Simulation summary

r²SCAN+U predicts that AgCoF$_6$Fr$_2$ in Immm, No. 71 has a conduction-band effective mass of 42.00 m0.

r2SCAN predicts that In$_2$Mg$_8$Pd in I4/mmm, No. 139 has a modulus of rigidity of 27.6 GPa, a Young's modulus E of 69.8 GPa, a Poisson's ratio σ of 0.27, a ρ of 3.72 g/cm³, a bulk modulus under hydrostatic loading of 49.4 GPa and a universal anisotropy of 0.68.

r²SCAN + SOC predicts that C$_{15}$H$_{16}$N$_2$S in P$\bar{1}$, No. 2 has a valence-band spin splitting Δ$_v$ of 0.00 meV, a spin-splitting coefficient α$_{VB}$ of 0.00 eV Å, a spin-splitting energy ΔE (CB) of 0.00 meV and a linear spin-splitting coefficient of the conduction band of 0.00 eV Å.

r2SCAN gives Mn$_2$MoNPt in P4/mmm, No. 123 a colour parameter L* of 77, a colour parameter a* of -1, a color parameter b* of 8 and a CIELAB chroma C* of 8.

r²SCAN+U predicts that MgCoFe2Ti3(PO4)6 in P1 has a magnetization of 0.23 T.

r2SCAN predicts that F$_5$PdRb in Imma, No. 74 has a r2SCAN E$_g$ w/o SOC of 0.46 eV.

r²SCAN+U+rVV10 predicts that F$_8$Hg$_2$Ni in C2/m, No. 12 has a shortest Ni–F distance of 1.77 Å and a shortest Hg–F distance of 2.23 Å.

r²SCAN+rVV10 shifted to the HSE06 gap predicts that As$_2$InLiSr in C2/m, No. 12 has a refractive index n$_b$ at 589 nm of 3.27, a refractive index (589 nm, 36° from c) of 3.46 and a principal refractive index at 589 nm (45° from a) of 3.68.

r2SCAN gives Al$_4$Ca$_2$PdZn$_3$ in P$\bar{4}$m2, No. 115 a ΔH$_f$ of -0.4 eV/atom.

r²SCAN shifted to the HSE06 gap gives NaO$_4$RbZn$_3$ in Cm, No. 8 a principal refractive index at 589 nm (56° from a) of 1.87, a refractive index n$_b$ at 589 nm of 1.92 and a refractive index (589 nm, 13° from c) of 1.92.

r²SCAN+rVV10 shifted to the HSE06 gap predicts that AtBiS in P2$_1$/m, No. 11 has a refractive index in the long-wavelength limit of 3.02, an ε$_{inf}$ of 9.09, a refractive index at a wavelength of 589 nm of 3.71, a Δn (long-wavelength limit) of 0.281, a refractive-index anisotropy at 589 nm of 0.757 and an E$_{onset}$ (direct absorption, α = 1/μm) of 2.10 eV.

r2SCAN gives Au$_2$MgSr$_2$ in P4/mbm, No. 127 a ΔH$_f$ of -0.7 eV/atom.

r²SCAN+U predicts that Fe$_3$MnO$_{16}$P$_4$ in Pmn2$_1$, No. 31 has a m*$_{DOS}$ (electrons) of 7.5 m0, an electron effective density of states (Nc) at 300 K of 5.1e+20 per cm³, a separation between the lowest conduction band and the next one of the same spin of 0.00 eV, an energy separation to the opposite-spin conduction band minimum of 0.69 eV, a hole effective mass of 6.2 m0 and a hole density-of-states effective mass of 3.3 m0.

r2SCAN predicts that AgBi$_2$F$_8$ in C2/m, No. 12 has a mean Bader effective charge Q$_B$ of Ag of 1.29 e, a mean Bader effective charge Q$_B$ of Bi of 2.28 e and a mean Bader effective charge Q$_B$ of F of -0.73 e.

r2SCAN predicts that Cr$_4$MoRu in F$\bar{4}$3m, No. 216 has a reflectance at 450 nm of 58 %, a reflectance at 550 nm of 67 %, a reflectance at 633 nm of 70 % and a reflectance at 650 nm of 71 %.

r²SCAN+rVV10 gives La6P5S in C2/m (remark: metallic, and in good metals electrons carry most of the heat) a B/G ratio of 1.65, a longitudinal acoustic velocity of 5.29 km s⁻¹, a shear wave velocity of 3.06 km s⁻¹, a Debye-averaged speed of sound of 3.40 km s⁻¹, a Debye temperature of 336 K and a theoretical minimum κ$_L$ of 0.70 W/mK.

r²SCAN shifted to the HSE06 gap predicts that Be$_3$F$_9$TlZn in P$\bar{6}$c2, No. 188 has a refractive index in the long-wavelength limit of 1.48, an ε$_{inf}$ of 2.18, a refractive index at a wavelength of 589 nm of 1.49, a Δn (long-wavelength limit) of 0.003, a refractive-index anisotropy at 589 nm of 0.002 and a V$_d$ of 56.

r²SCAN+rVV10 shifted to the HSE06 gap predicts that C$_{38}$H$_{32}$As$_2$ in C2, No. 5 has a refractive index n$_b$ at 589 nm of 1.83, a n (λ = 589 nm, E nearly ⊥ ab) of 1.83 and a principal refractive index at 589 nm (10° from a) of 1.92.

r2SCAN gives CeO$_9$Pu$_2$Rb$_3$ in Cm, No. 8 a ΔH$_f$ of -2.8 eV/atom.

r²SCAN+rVV10 predicts that Cl$_2$OSc$_2$ in C2/m, No. 12 has a shortest Sc–O distance of 2.04 Å and a shortest Sc–Cl distance of 2.58 Å.

r2SCAN predicts that In$_2$Nb$_4$Ta$_5$ in C2/m, No. 12 has a ΔH$_f$ of 0.0 eV/atom.

r2SCAN gives CuNi$_2$Sc$_6$ in Immm, No. 71 a Drude plasma frequency of 1.53 eV, an rms electron group velocity at E$_F$ of 1.22 ×10⁵ m/s, a ρ·λ of 29.4 ×10⁻¹⁶ Ω m², a minimum plasma energy ħω_p of 1.43 eV, a ħω_p (max) of 1.59 eV and a resistivity–mean free path product along the best axis of 26.9 ×10⁻¹⁶ Ω m².

r2SCAN predicts that Ag$_4$Mg$_4$Y$_3$ in Immm, No. 71 has an elastic tensor component C$_{11}$ of 73.0 GPa, an elastic tensor component C$_{12}$ of 59.9 GPa, an elastic tensor component C$_{13}$ of 53.3 GPa, an elastic tensor component C$_{22}$ of 70.5 GPa, an elastic tensor component C$_{23}$ of 43.6 GPa and an elastic tensor component C$_{33}$ of 79.2 GPa.

r²SCAN shifted to the HSE06 gap predicts that Sr2Cu2TeO6Br2 in P21/c has an E$_{onset}$ (direct absorption, α = 1/μm) of 3.91 eV, a theoretical absorption edge offset above E$_g$ of 0.08 eV, an E$_{onset}$ (direct absorption, α = 10/μm) of 3.95 eV, an α at 589 nm (direct transitions only) of 0.00 per μm and an ideal solar cell efficiency η (thickness L = 0.5 μm, direct absorption) of 0.1 %.